Computed values

Crystal; Symmetry; Case; Theory; Remark; Result
α-Al2O3; -; Si_{Al} defect, total magnetization (μB): 1 for q = 0, 0 for q = -1, metastable minimum for q = -1; DFT (r2SCAN); "one charge is never the lowest (negative U); such values missed their lab check"; emission width at 0 K (hole capture at charge -1) 0.85 eV
hexagonal La2O3; P-3m1, no. 164; C_{O} defect, total magnetization (μB): 0 for q = +4, 1 for q = +3, metastable minimum for q = +4; HISS; "one charge is never the lowest (negative U); the host also self-traps holes; such values missed their lab check"; emission width at 0 K (hole capture at charge +3) 0.53 eV
cubic Y2O3; Ia-3; Ge on Y's site, on the Y site with 6 O neighbours at a mean 2.28 Å, net spin 1 μB at charge 0 and 0 μB at charge -1; hybrid DFT (HSE06); "one charge is never the lowest (negative U); one vibration describes it poorly; the host also self-traps holes; such values missed their lab check"; emission width at 0 K (hole capture at charge -1) 0.38 eV
α-quartz SiO2; P3221; F on O's site next to Sn on Si's site, net spin 1 μB at charge 0 and 0 μB at charge -1, in a metastable form at charge -1; HISS; "it has rearranged away from the named sites; such values missed their lab check"; "emission width at 0 K (electron capture at charge 0) 0.57 eV; emission width at 0 K (hole capture at charge -1) 0.56 eV"
beta-Ga2O3; C2/m; Mo on Ga's site, on the Ga site with 6 O neighbours at a mean 2.00 Å, net spin 1 μB at charge +2 and 2 μB at charge +1; hybrid DFT (HSE06); "the host also self-traps holes; such values missed their lab check"; emission width at 0 K (hole capture at charge +1) 0.53 eV
ordered Hf0.5Zr0.5O2; Pc, no. 7; V_{O}-Sc_{Hf} pair, 2Hf+2Zr-coordinated O site (mean 2.19 Å), net spin polarization 1 μB in the 0 charge state and 0 μB in the -1 charge state, 0 state taken in its metastable configuration; DD-r2SCAN; such values missed their lab check; emission width at 0 K (electron capture at charge 0) 0.48 eV
HfSiO4; I41/amd; Ni on Hf's site, net spin 3 μB at charge +1 and 2 μB at charge 0; hybrid DFT (HSE06); such values missed their lab check; emission width at 0 K (electron capture at charge +1) 0.55 eV
BN; F-43m, no. 216; V_{B} defect, net magnetization 1 μB (q = -2), 0 μB (q = -3); DD-r2SCAN; such values missed their lab check; "emission width at 0 K (electron capture at charge -2) 0.69 eV; emission width at 0 K (hole capture at charge -3) 0.62 eV"
rutile (TiO2); -; Cr_{Ti} defect, net magnetization 2 μB (q = 0), 3 μB (q = -1); hybrid DFT (HSE06); "depends on the cell's size; such values missed their lab check"; emission width at 0 K (electron capture at charge 0) 0.50 eV
cubic ZnS; -; Pb_{Zn} defect, net magnetization 1 μB (q = +1), 0 μB (q = 0); HISS; such values missed their lab check; "emission width at 0 K (electron capture at charge +1) 0.33 eV; emission width at 0 K (hole capture at charge 0) 0.28 eV"
wurtzite AlN; P63mc, no. 186; Cl_{N} defect, net magnetization 0 μB (q = 0), 1 μB (q = -1); HISS; such values missed their lab check; emission width at 0 K (hole capture at charge -1) 0.56 eV
wurtzite GaN; P63mc, no. 186; V_{Ga}-Be_{Ga} pair, net magnetization 2 μB (q = -2), 1 μB (q = -3); DFT (r2SCAN); "the pair isn't bound at some charges; such values missed their lab check"; emission width at 0 K (hole capture at charge -3) 0.30 eV